{"formula": "AlBP2", "sg": "R3m, rhombohedral", "xc": "GLLB-SC", "mean electron effective mass [m_e]": 0.34}
{"formula": "L12 TiAl3", "sg": "Pm-3m", "xc": "DFT (LDA)", "remark": "doubtful: it includes the strain energy of another functional's geometry", "energy of mixing from Al and Ti in the Fm-3m structure [meV/atom]": -408.8}
{"formula": "B3N2As", "sg": "I-4m2, tetragonal", "case": "uniaxial strain ε = -2% along [100]", "xc": "hybrid DFT (HSE06)", "calculated smallest direct gap [eV]": 1.566}
{"formula": "CaGaO", "sg": "P4/nmm, tetragonal", "xc": "DFT-PBEsol", "lowest optical phonon at the zone centre (negative if imaginary) [cm⁻¹]": -151.6}
{"formula": "hcp Ba", "sg": "P63/mmc", "xc": "DFT-PBEsol", "density of states within about 0.4 eV of the Fermi level [states/eV per atom]": 1.681, "Drude plasma energy (mean over directions) [eV]": 2.520, "Drude plasma energy (in the basal plane) [eV]": 2.564, "Drude plasma energy (along c) [eV]": 2.429, "resistivity times mean free path, ρλ (mean over directions) [10⁻¹⁶ Ω m²]": 26.30, "resistivity times mean free path, ρλ (in the basal plane) [10⁻¹⁶ Ω m²]": 25.78}
{"formula": "GaBP2", "sg": "P-4m2, tetragonal", "case": "-0.5% (001) biaxial strain", "xc": "PET-MAD-S 1.6 (machine-learned potential)", "energy relative to the unstrained cell [meV/atom]": 0.552, "mean in-plane stress, positive in tension [GPa]": -1.147}
{"formula": "TiMo2", "sg": "P-3m1, trigonal", "xc": "DFT-PBEsol", "elastic Debye temperature [K]": 389.9}
{"formula": "SrZn2As2", "sg": "P-3m1", "xc": "PET-OMat-S (machine-learned potential)", "mean lattice thermal conductivity at 300 K [W/(m K)]": 3.641, "lattice thermal conductivity across the c axis at 300 K [W/(m K)]": 4.030, "lattice thermal conductivity along the c axis at 300 K [W/(m K)]": 2.861, "mean lattice thermal conductivity at 300 K with a single isotope of each element [W/(m K)]": 3.666}
{"formula": "ScInN2", "sg": "R3m", "case": "at 10 GPa", "xc": "DFT-PBEsol", "hole mass (harmonic mean over directions) [m_e]": 0.980}
{"formula": "Al2GaN3", "sg": "Immm, orthorhombic", "xc": "MACE-MPA-0 (machine-learned potential)", "remark": "without LO-TO splitting", "highest zone-center phonon frequency [cm-1]": 630}
{"formula": "InGaN2", "sg": "R-3m", "case": "+2% uniaxial strain along [0001]", "xc": "SevenNet-l3i5 (machine-learned potential)", "energy relative to the unstrained cell [meV/atom]": 4.126, "uniaxial stress, positive in tension [GPa]": 5.812}
{"formula": "B1 tantalum carbide", "xc": "DFT-PBE", "density of states within about 0.2 eV of the Fermi level [states/eV per atom]": 0.310, "mean Fermi velocity [10⁵ m/s]": 9.716}